Calculated properties

crystal  symmetry  system  method  remark  net moment [μB/atom]  measured
ordered Ni5Sn0.5Si0.5  C2/m, no. 12  -  r2SCAN  -  0.3  -
MnCoPtNi  Pmmm  +0.75% biaxial strain in the (001) plane  r2SCAN  -  1.7  -
CrFe4Cu  F-43m, no. 216  -  PBEsol  doubtful  0.8  -
ZrVP  P-62m  on the lattice of ZrMoP  PBEsol  -  0.3  -
Rh2Fe3  I4/mmm, no. 139  -  r²SCAN+rVV10  -  2.3  Fe0.6Rh0.4 (alloy): saturation moment per atom 2.26 μB (0 K)
CaMgVI6  P312, no. 149  biaxial ε_∥ = +2%, (0001) plane  LDA  -  0.3  -
GdLaON  P2/m  -  AM05+U  -  1.8  -
MnPd2  C2/m  -  BEEF-vdW  not the ground state  1.5  -
MoRu2Co  P4/mmm, no. 123  using the TaRu2Co cell parameters  TM  -  0.1  -
L12 Fe3Pt  Pm-3m, no. 221  -  HSE06  -  2.5  saturation moment per atom 2.2 μB (Cu3Au (L1_2) type, ordered, extrapolated to 0 K, magnetization)
Mo2Co3Pt  P-6m2, no. 187  -  r²SCAN-L  -  0.6  -
Cu3Au-type PtNi3  -  ε_biax = +1.5% in the (001) plane, all other strains zero  WC  -  0.6  unstrained PtNi3 (Cu3Au type (L1_2), ordered, Pm-3m): saturation moment per atom 0.38 μB (annealed, ordered; extrapolated to 0 K)